r2SCAN+rVV10 gives Cu2ZnTe3 in Cc a mean Bader charge (Cu) of 0.22 e, a mean Bader charge (Zn) of 0.52 e and a mean Bader charge (Te) of -0.32 e.